Formula	Symmetry	System	Functional	Remark	Work function [eV]
LuHCl	-	two-dimensional structure	vdW-DF2	-	3.47
Fe₅C₂	C2/c	(001) surface plane, 7.3 Å slab	GGA-PBEsol	-	4.59
CaNi2P4	Fddd	(010) surface, 11.5 Å film	HISS	-	3.97
LaYSeS	R3m	(11-20) surface, 8.0 Å film	DFT-LDA	-	2.91
Ti2Pd2GaSb	I-42d	(110) surface, 4.3 Å film	GGA-PBEsol	-	4.18
W₂N₃	-	substitutional oxygen impurity at the nitrogen site (ON) (3-fold site) in a sheet, on 1 of 21 sublattice sites	HSE06 hybrid DFT	-	7.44
SrCa₃Zn	Cm	(010) surface plane, 4.1 Å slab	AM05	-	1.26
Sc₂GeSe	R3̄m	(101̄0) surface plane, 4.4 Å slab	BEEF-vdW	-	3.80
Sr₂CuGe₂	-	slab cut parallel to the (010) plane, slab thickness of about 9 Å, indexed in the ordered cell, Sr atoms nearest the surface replaced with La	GGA-PBEsol	-	3.16
Mg2InBi	Pmmn	(100) surface, 10.6 Å film	r2SCAN meta-GGA	doubtful: the cells may differ in a second way, such as a distortion that only some of them made, so their differences needn't come from the stated change	3.67
NiCu₂Sn₄	C2/m	(010) surface plane, 4.1 Å slab	GGA-PBEsol	-	4.50
MgZr₃Pt₂PdAl₂	Amm2	(010) surface plane, 6.2 Å slab	BEEF-vdW	-	3.96
VIrCuGa	F4̄3m	(110) surface plane, 18.9 Å slab	GGA-PBEsol	-	4.79
RhNiZn₂	Fm3̄m	(110) surface plane, 8.2 Å slab	GGA-PBEsol	-	4.77
Ag₅Cu	Cm	(010) surface plane, 8.5 Å slab	GGA-PBEsol	-	4.30
CrZrCN	R3m	(112̄0) surface plane, 6.3 Å slab	DFT-LDA	not the ground state	3.59
CaRuGa₂	Pnma	(100) surface plane, 11.0 Å slab	r²SCAN-L	-	4.03
SrPt₂InSb	P2₁/m	(010) surface plane, 9.0 Å slab	r²SCAN+SOC	-	3.85
Hf₂Nb₂CN₂	Imm2	(010) surface plane, 8.9 Å slab	r2SCAN meta-GGA	-	3.22
Ba2Y2Ge2O	I4/mmm	(100) surface, 11.6 Å film	HSE06 hybrid DFT	-	2.85
CrIr₄	-	slab cut parallel to the (110) plane, slab thickness ca. 8 Å, Miller indices {210} in the underlying cubic lattice, Au substitution at the outermost Ir positions	r2SCAN meta-GGA	doubtful	5.01
Fe₄CoSi	-	slab cut parallel to the (101) plane, slab thickness of about 11 Å, indexed in the ordered cell, Fe atoms nearest the surface replaced with Ni	r2SCAN meta-GGA	-	4.27
Mg₃Ga	Pm3̄m	(111) surface plane, 7.5 Å slab	r2SCAN meta-GGA	-	3.89
Nb₂VAu₂	I4/mmm	(001) surface plane, 22.8 Å slab	mBEEF	-	4.94
Y₃Sc₂	-	slab cut parallel to the (001) plane, ~8 Å slab cut parallel to the {11-21} planes of the hexagonal parent structure	GGA-PBEsol	-	3.18
Co2AlSi	-	(110) film, about 8 Å thick (on the ordered crystal's own axes), with In for the outermost Al	HISS	doubtful	4.26
PdZn5	Amm2	(010) surface, 8.4 Å film	r2SCAN meta-GGA	-	4.42
VPd₂	-	slab cut parallel to the (100) plane, approximately 12 Å thick	vdW-DF2	-	4.81
IrCo	P3̄m1	(101̄1) surface plane, 4.4 Å slab	GGA-PBEsol	-	4.77
Ir2Si	Fm-3m	(111) surface, 12.9 Å film	GGA-PBEsol	-	5.30
Mo₂PtC	P3̄m1	(101̄0) surface plane, 7.5 Å slab	HSE12s	-	4.28
Ti₄IrAu	P4/mmm	(110) surface plane, 4.3 Å slab	r²SCAN+SOC	-	4.15